{"compound": "AlN(101̄0) covered by TiO(001)", "method": "r²SCAN+rVV10 with HSE06 band edges", "remark": "this method failed a lab check: a barrier's change between two metals on one substrate", "electron barrier [eV]": 2.10, "hole barrier [eV]": 3.55}
{"compound": "P-6m2 MoP(10-10) on Fm-3m KCl(100)", "method": "r²SCAN+rVV10 with HSE06 band edges", "remark": "this method failed a lab check: a barrier's change between two metals on one substrate", "electron barrier [eV]": 4.53, "hole barrier [eV]": 2.07}
{"compound": "MgO(100) covered by MgAg(100)", "method": "r²SCAN+rVV10 with HSE06 band edges", "remark": "this method failed a lab check: a barrier's change between two metals on one substrate", "electron barrier [eV]": 3.54, "hole barrier [eV]": 3.15}
{"compound": "VSi2 on Si(111)", "measured": "VSi2 on Si: Schottky barrier for electrons = 0.64 eV (n-type, polycrystalline contact, (111) and (100) faces, XPS)", "method": "r²SCAN with HSE06 band edges", "electron barrier [eV]": 0.552, "hole barrier [eV]": 0.567}
{"compound": "CaS(100) covered by YGe(111)", "method": "r²SCAN+rVV10 with HSE06 band edges", "remark": "this method failed a lab check: a barrier's change between two metals on one substrate", "electron barrier [eV]": 0.780, "hole barrier [eV]": 2.62}
{"compound": "Fm-3m Pd(110) on F-43m CdTe(110)", "measured": "Pd on CdTe: Schottky barrier for electrons = 0.86 eV (300 K, n-type, highest reported value)", "method": "r²SCAN+rVV10 with HSE06 band edges", "remark": "this method failed a lab check: a barrier's change between two metals on one substrate", "electron barrier [eV]": 0.198, "hole barrier [eV]": 1.09}
{"compound": "Pt3Sn(111) on LiYF4(101) (scheelite structure)", "method": "r²SCAN+rVV10 with HSE06 band edges", "electron barrier [eV]": 4.56}
{"compound": "CaTiO₃(001) covered by IrO₂(100)", "method": "r²SCAN+rVV10 with HSE06 band edges", "remark": "this method failed a lab check: a barrier's change between two metals on one substrate", "electron barrier [eV]": 1.11, "hole barrier [eV]": 2.82}
{"compound": "hexagonal BN(0001) covered by hexagonal YSi₂(101̄0)", "method": "r²SCAN+rVV10 with HSE06 band edges", "remark": "this method failed a lab check: a barrier's change between two metals on one substrate", "electron barrier [eV]": 3.15, "hole barrier [eV]": 2.37}
{"compound": "Nb on a ZnS(110) substrate", "method": "r²SCAN with HSE06 band edges", "remark": "this method failed a lab check: a barrier's change between two contacts on one III–V crystal; this method failed a lab check: a barrier's change between two nitrides or other such compounds on Si or Ge", "electron barrier [eV]": 1.11, "hole barrier [eV]": 2.25}
{"compound": "Ir₂Si on a Ge(110) substrate", "method": "r²SCAN with HSE06 band edges", "electron barrier [eV]": 0.664, "hole barrier [eV]": -0.0109}
{"compound": "Ta₂O₅(111) covered by α-W(100)", "measured": "W on Ta2O5: Schottky barrier for electrons = 1.32 eV (film, assuming effective mass 0.5 m0, Fowler-Nordheim tunneling)", "method": "r²SCAN+rVV10 with HSE06 band edges", "remark": "this method failed a lab check: a barrier's change between two metals on one substrate", "electron barrier [eV]": 0.994, "hole barrier [eV]": 3.69}
{"compound": "P-3m1 Ti2O(0001) on P63/mmc MoTe2(0001)", "method": "r²SCAN+rVV10 with HSE06 band edges", "remark": "this method failed a lab check: a barrier's change between two metals on one substrate", "electron barrier [eV]": 0.515, "hole barrier [eV]": 0.694}
{"compound": "La₂O₂S(0001) covered by Tm(0001)", "method": "r²SCAN+rVV10 with HSE06 band edges", "remark": "this method failed a lab check: a barrier's change between two metals on one substrate; 4f levels left out", "electron barrier [eV]": 0.451, "hole barrier [eV]": 3.63}
{"compound": "Pm-3m BaNbO3(110) on R-3c GaF3(10-14)", "method": "r²SCAN+rVV10 with HSE06 band edges", "remark": "this method failed a lab check: a barrier's change between two metals on one substrate", "electron barrier [eV]": 0.286, "hole barrier [eV]": 7.48}
{"compound": "ML SnO/ZrN(100) interface", "method": "r²SCAN+rVV10 with HSE06 band edges", "remark": "this method failed a lab check: a barrier's change between two contacts, against spectra", "electron barrier [eV]": 1.05, "hole barrier [eV]": 2.94}
{"compound": "InGaSb₂(112) [zincblende (110)] covered by A15 W(110)", "method": "r²SCAN+rVV10 with HSE06 band edges", "remark": "this method failed a lab check: a barrier's change between two metals on one substrate", "electron barrier [eV]": 0.0972, "hole barrier [eV]": 0.0153}
{"compound": "ML HfS₂/Pt(111) interface", "method": "r²SCAN+rVV10 with HSE06 band edges", "remark": "the sheet didn't stay whole; this method failed a lab check: a barrier's change between two contacts, against spectra", "electron barrier [eV]": 0.911, "hole barrier [eV]": 1.14}
{"compound": "ScSi on a BeTe(001) substrate", "method": "r²SCAN with HSE06 band edges", "remark": "this method failed a lab check: a barrier's change between two contacts on one III–V crystal; this method failed a lab check: a barrier's change between two nitrides or other such compounds on Si or Ge", "electron barrier [eV]": 1.37, "hole barrier [eV]": 1.04}
{"compound": "Ni on a ZnSe(001) substrate", "measured": "Ni on ZnSe: Schottky barrier for electrons = 1.49 eV (Ni/Au contact, vapour-phase-grown ZnSe), Schottky barrier for holes = 0.96 eV (film, barrier for hole injection from Ni)", "method": "r²SCAN with HSE06 band edges", "remark": "this method failed a lab check: a barrier's change between two contacts on one III–V crystal; this method failed a lab check: a barrier's change between two nitrides or other such compounds on Si or Ge", "electron barrier [eV]": 1.39, "hole barrier [eV]": 0.900}
{"compound": "Fm-3m Co(100) on I41/amd TiO2(112)", "method": "r²SCAN+rVV10 with HSE06 band edges", "remark": "this method failed a lab check: a barrier's change between two metals on one substrate", "electron barrier [eV]": 0.252, "hole barrier [eV]": 3.34}
{"compound": "V₃Si on an AlSb(001) substrate", "method": "r²SCAN with HSE06 band edges", "remark": "this method failed a lab check: a barrier's change between two contacts on one III–V crystal; this method failed a lab check: a barrier's change between two nitrides or other such compounds on Si or Ge", "electron barrier [eV]": 0.983, "hole barrier [eV]": 0.588}
{"compound": "MgO(100) covered by TaB₂(101̄1)", "method": "r²SCAN+rVV10 with HSE06 band edges", "remark": "this method failed a lab check: a barrier's change between two metals on one substrate", "electron barrier [eV]": 3.14, "hole barrier [eV]": 3.56}
{"compound": "tetragonal GeO₂(100) covered by La₂BiO₂(101)", "method": "r²SCAN+rVV10 with HSE06 band edges", "remark": "this method failed a lab check: a barrier's change between two metals on one substrate", "electron barrier [eV]": -0.129, "hole barrier [eV]": 3.88}
{"compound": "Ge(111) covered by Cu(111), fit 2", "measured": "Cu on Ge: Schottky barrier for electrons = 0.5 eV (n-type, capacitance-voltage)", "method": "r²SCAN+rVV10 with HSE06 band edges", "remark": "this method failed a lab check: a barrier's change between two metals on one substrate", "electron barrier [eV]": 0.740, "hole barrier [eV]": -0.0694}
{"compound": "TiN on a GaP(100) substrate", "method": "r²SCAN with HSE06 band edges", "remark": "this method failed a lab check: a barrier's change between two contacts on one III–V crystal; this method failed a lab check: a barrier's change between two nitrides or other such compounds on Si or Ge", "electron barrier [eV]": 1.14, "hole barrier [eV]": 1.09}
{"compound": "TiAl(101)/baddeleyite-type ZrO₂(001) interface", "method": "r²SCAN+rVV10 with HSE06 band edges", "electron barrier [eV]": 0.932}
{"compound": "ML GaTe/ZrC(100) interface", "method": "r²SCAN+rVV10 with HSE06 band edges", "remark": "this method failed a lab check: a barrier's change between two contacts, against spectra", "electron barrier [eV]": 0.518, "hole barrier [eV]": 1.60}
{"compound": "Al on a BAs(001) substrate", "method": "r²SCAN with HSE06 band edges", "remark": "this method failed a lab check: a barrier's change between two contacts on one III–V crystal; this method failed a lab check: a barrier's change between two nitrides or other such compounds on Si or Ge", "electron barrier [eV]": 1.27, "hole barrier [eV]": 0.493}
{"compound": "Fm-3m TiC(100) on P42/mnm SnO2(100)", "method": "r²SCAN+rVV10 with HSE06 band edges", "remark": "this method failed a lab check: a barrier's change between two metals on one substrate", "electron barrier [eV]": -0.0381, "hole barrier [eV]": 2.89}
{"compound": "B₆P(101̄1) covered by RuAl(110)", "method": "r²SCAN+rVV10 with HSE06 band edges", "remark": "this method failed a lab check: a barrier's change between two metals on one substrate", "electron barrier [eV]": 2.11, "hole barrier [eV]": 1.09}
{"compound": "Pm-3m TiRu(100) on Fm-3m MgO(100), fit 2", "method": "r²SCAN+rVV10 with HSE06 band edges", "remark": "this method failed a lab check: a barrier's change between two metals on one substrate", "electron barrier [eV]": 2.92, "hole barrier [eV]": 3.78}